We ran r2SCAN+rVV10 on orthorhombic ordered InSe0.5S0.5 [Pmn21] and found that its shear modulus is 21 GPa and its E is 51 GPa.
When tetragonal intermetallic La8Hf15CoIr16 [P-4m2] is calculated with r2SCAN meta-GGA, the shear modulus is 27 GPa and the E is 76 GPa.
When NaBa2O [Cmme] is calculated with r2SCAN meta-GGA, the shear modulus is 5 GPa and the E is 14 GPa.
We ran r2SCAN+U on Bi2MgMnO6 [P21/c] and found that its shear modulus is 71 GPa and its E is 178 GPa.
We ran r2SCAN meta-GGA on Ca2RuSi2 [C2/m] and found that its shear modulus is 45 GPa and its E is 110 GPa.
We ran r2SCAN meta-GGA on full-Heusler Co2MnSn and found that its shear modulus is 92 GPa and its E is 235 GPa.
We ran r2SCAN+rVV10 on trigonal Gd2BiI2 (gadolinium bismuth iodide) [P-3m1] and found that its shear modulus is 13 GPa and its E is 34 GPa.
When Sn2Si2O7 [P-1] is calculated with r2SCAN meta-GGA, the shear modulus is 54 GPa and the E is 137 GPa.
When orthorhombic La3IrGe2 (lanthanum iridium germanide) [Pnma] is calculated with DFT (PBEsol), the shear modulus is 26 GPa and the E is 68 GPa.
We ran r2SCAN meta-GGA on TiAuGa2 [P4/mmm] and found that its shear modulus is 51 GPa and its E is 135 GPa.
When tetragonal HfSeI [P42/mmc] is calculated with r2SCAN meta-GGA, the shear modulus is 33 GPa and the E is 78 GPa.
We ran r2SCAN meta-GGA on orthorhombic ScIrSi2 (scandium iridium silicide) [Pnma] and found that its shear modulus is 62 GPa and its E is 163 GPa.